Simulation summary

| crystal | space group | theory | remark | bulk over shear modulus | longitudinal sound speed [km/s] | transverse sound speed [km/s] | mean sound speed [km/s] | Debye temperature [K] | minimum lattice thermal conductivity [W/(m K)] |
|---|---|---|---|---|---|---|---|---|---|
| Zn₄AgRh₃ | P4/mmm | r2SCAN | metallic, and in good metals electrons carry most of the heat | 2.34 | 5.12 | 2.67 | 2.99 | 372 | 1.0 |
| ScErS₃ | Pnma | r2SCAN | - | 2.08 | 5.25 | 2.84 | 3.17 | 342 | 0.80 |
| Mo₄WFe₅Sr₁₀O₃₀ | P1̄ | r2SCAN+U | - | 2.57 | 6.42 | 3.25 | 3.65 | 469 | 1.3 |
| Ti₅Si₃B | P6₃/mcm | r2SCAN | metallic, and in good metals electrons carry most of the heat | 1.32 | 8.53 | 5.24 | 5.78 | 715 | 1.8 |
| InCu₂Ge | P2₁/m | r2SCAN | metallic, and in good metals electrons carry most of the heat | 3.12 | 3.80 | 1.80 | 2.03 | 237 | 0.63 |
| C₂H₁₄N₆O₆P₂Zn | Fdd2 | r2SCAN+rVV10 | - | 3.06 | 4.89 | 2.33 | 2.62 | 363 | 1.1 |
| SnFe₃Ge | R3̄m | r2SCAN | metallic, and in good metals electrons carry most of the heat | 1.84 | 4.55 | 2.55 | 2.84 | 341 | 0.87 |
| VHfS₄ | C2/m | r2SCAN+rVV10 | - | 1.57 | 3.85 | 2.26 | 2.51 | 275 | 0.63 |
| CaEuCN₂Br₂ | Cm | r2SCAN | - | 2.29 | 3.97 | 2.09 | 2.33 | 251 | 0.59 |
| Ga₆Mg₂La | Immm | r2SCAN | metallic, and in good metals electrons carry most of the heat | 1.86 | 4.50 | 2.52 | 2.80 | 305 | 0.71 |
| Ba2NiRhSn4 | Amm2 | r2SCAN | metallic, and in good metals electrons carry most of the heat | 2.28 | 3.54 | 1.86 | 2.08 | 208 | 0.46 |
| SnZrSe₂S₂ | Pmn2₁ | r2SCAN+rVV10 | - | 1.73 | 3.47 | 1.98 | 2.20 | 224 | 0.48 |